DFT results

Task: estimate the PBE result for a 2D form of diphosphorus triselenide (in-plane uniaxial ε = +2%, ⊥ shortest lattice translation).
Answer: ionization energy 5.4 eV